1. NASICON-type PbTi4(PO4)6, electrons in the conduction band: HSE06 + spin-orbit coupling (remark: The electrons are so heavy that they may hop rather than move in bands, which the calculation assumes) Seebeck coefficient at 600 K (doping 1e+18 per cm³) -885 μV/K, Seebeck coefficient at 600 K (doping 1e+19 per cm³) -687 μV/K, Seebeck coefficient at 600 K (doping 1e+20 per cm³) -489 μV/K, Seebeck coefficient at 600 K (doping 1e+21 per cm³) -291 μV/K
2. Ca3 O6 W1 (R-3), electrons in the conduction band: HSE06 + spin-orbit coupling Seebeck coefficient at 600 K (doping 1e+18 per cm³) -733 μV/K, Seebeck coefficient at 600 K (doping 1e+19 per cm³) -535 μV/K, Seebeck coefficient at 600 K (doping 1e+20 per cm³) -337 μV/K, Seebeck coefficient at 600 K (doping 1e+21 per cm³) -140 μV/K
3. F6 Na2 Pt1 (P321), electrons in the conduction band: HSE06 + spin-orbit coupling (remark: The electrons are so heavy that they may hop rather than move in bands, which the calculation assumes) Seebeck coefficient at 600 K (doping 1e+18 per cm³) -875 μV/K, Seebeck coefficient at 600 K (doping 1e+19 per cm³) -676 μV/K, Seebeck coefficient at 600 K (doping 1e+20 per cm³) -478 μV/K, Seebeck coefficient at 600 K (doping 1e+21 per cm³) -277 μV/K
4. O7 Si2 Y2 (P21/m), holes: r2SCAN + spin-orbit coupling Seebeck coefficient at 600 K (doping 1e+18 per cm³) 753 μV/K, Seebeck coefficient at 600 K (doping 1e+19 per cm³) 555 μV/K, Seebeck coefficient at 600 K (doping 1e+20 per cm³) 358 μV/K, Seebeck coefficient at 600 K (doping 1e+21 per cm³) 174 μV/K